Calculated properties

Q: What does DFT-r2SCAN give for monoclinic CuAgO2 (space group P21/c, monoclinic) (remark: doubtful: two programs disagree under PBEsol)?
A: The unit cell dimension a is 5.827 Å.

Task: estimate the DFT-PBEsol result for tetragonal CoCuMn2Se4 (space group P-42m, tetragonal) (remark: doubtful).
Answer: unit cell dimension a 5.506 Å, cell length c 5.578 Å, volumetric mass density 5.384 g/cm³ and average nearest-neighbour interatomic distance 2.381 Å

Q: What does r²SCAN+rVV10 give for orthorhombic SnNi10SiSe4 (space group Cmmm, orthorhombic) (under uniaxial strain of -1.6% in the [001] direction)?
A: The unit cell dimension a is 5.146 Å, the cell length b is 17.93 Å, the cell length c is 5.041 Å, the volumetric mass density is 7.494 g/cm³, the average nearest-neighbour interatomic distance is 2.364 Å and the minimum first-shell distance around Ni is 2.316 Å.

Task: estimate the DFT-r2SCAN result for Ni2AuIn (space group P4/mmm).
Answer: unit cell dimension a 4.009 Å, cell length c 3.586 Å, volumetric mass density 12.36 g/cm³ and average nearest-neighbour interatomic distance 2.689 Å

Task: estimate the DFT-HSE06 result for monoclinic HfGeN2O (space group Cc, monoclinic) (under biaxial strain of -1% in the (001) plane).
Answer: unit cell dimension a 10.07 Å, cell length b 6.107 Å, cell length c 5.459 Å, volumetric mass density 5.839 g/cm³, average nearest-neighbour interatomic distance 1.812 Å and minimum first-shell distance around O 1.748 Å

Task: estimate the DFT-r2SCAN result for orthorhombic BiCu6SbSe8 (space group Amm2, orthorhombic).
Answer: unit cell dimension a 8.141 Å, cell length b 8.053 Å, cell length c 11.30 Å, volumetric mass density 6.024 g/cm³, average nearest-neighbour interatomic distance 2.425 Å and minimum first-shell distance around Sb 2.665 Å

Task: estimate the DFT-r2SCAN result for trigonal Cu8Ag (space group P-31m, trigonal) (under uniaxial strain of -0.5% in the [1-100] direction).
Answer: unit cell dimension a 4.467 Å, cell length c 6.302 Å, volumetric mass density 9.364 g/cm³, average nearest-neighbour interatomic distance 2.512 Å, minimum first-shell distance around Ag 2.577 Å and distance from Ag to its farthest first-shell neighbor 2.623 Å

Q: What does DFT-r2SCAN give for monoclinic Ag5Sc (space group C2/m, monoclinic) (under biaxial strain of +1% in the (010) plane)?
A: The unit cell dimension a is 9.434 Å, the cell length b is 3.965 Å, the cell length c is 6.050 Å, the volumetric mass density is 9.008 g/cm³, the average nearest-neighbour interatomic distance is 2.893 Å and the minimum first-shell distance around Ag is 2.882 Å.